Computed values

F trapped at a vacancy of V in V2N (P-31m) (F next to 3 V and 1 N) was studied in r2SCAN, where its nearest F–V separation equals 1.98 Å, its nearest F–N separation equals 2.29 Å and its F–vacancy distance (vacancy on the nearest ideal V site) equals 1.23 Å.